First-principles data

According to rev-vdW-DF2, InMgRbF4 [I4mm, no. 107] has an electron effective mass of 0.62 m_0.
At the DFT (PBEsol) level, RhHfLiSi [F-43m, no. 216] (remark: doubtful) shows an electron effective mass of 1.28 m_0.
According to DFT (PBEsol), HgYCsBr6 [P312, no. 149] has an electron effective mass of 0.65 m_0.
According to DFT (LDA), Ag3Cs3As2 [R-3m, no. 166] has an electron effective mass of 0.36 m_0.
At the DFT (r2SCAN) level, ordered Cs0.25Rb0.75O [C2, no. 5] shows an electron effective mass of 1.11 m_0.
According to r²SCAN+D3(BJ)-ATM, SnSrLi2Te4 [I-42m, no. 121] has an electron effective mass of 0.32 m_0.
According to DFT (PBEsol), K4H2SeSI2 [Pm] has an electron effective mass of 0.34 m_0.
According to r²SCAN+SOC, SrAl2C2 [P-3m1] has an electron effective mass of 0.36 m_0.
At the DFT (PBEsol) level, ZnCdC2N4 [R-3m] (1 + 1 superlattice) shows an electron effective mass of 0.69 m_0.
According to r²SCAN+SOC, B6N2P2SbAs [P1, no. 1] has an electron effective mass of 0.44 m_0.
According to DFT (r2SCAN), HgK2Br2Cl2 [C2/m, no. 12] has an electron effective mass of 0.43 m_0.
According to r²SCAN+D3(BJ), MgCaCs2F6 [Fm-3m, no. 225] has an electron effective mass of 0.44 m_0.
According to DFT (LDA), ordered AlSe0.5S0.5 [R3m, no. 160] has an electron effective mass of 0.43 m_0.
According to r²SCAN+SOC, PbFrF3 [R3c, no. 161] has an electron effective mass of 0.75 m_0.
According to DFT (PBEsol), NbNaTe2 [P-6m2, no. 187] (remark: doubtful: the gap is so narrow that the bands may be inverted) has an electron effective mass of 0.45 m_0.
According to DFT (PBEsol), YTlSe2 [P63/mmc] (remark: doubtful) has an electron effective mass of 0.67 m_0.